[PET-MAD-S 1.6 (machine-learned potential)] Zr2Cu4Se3S3 (No. 8), -4.5% biaxial strain in the (001) plane, other dimensions held (remark: without LO-TO splitting): ω_max(Γ) = 368 cm^-1
[HSE06] ZnPbP2 (I-42d): V/N = 23.9 Å3/atom
[HSE06] TiNa2K2Te4 (No. 21), +2% biaxial strain in the (100) plane: cell parameter a = 6.973 Å, b = 15.02 Å, lattice parameter c = 7.441 Å, density = 2.909 g/cc, average nearest-neighbor distance = 2.941 Å, shortest Na nearest-neighbour distance = 3.031 Å
[SCAN+rVV10] SrMgBeN2 (I4mm): V/N = 14.5 Å3/atom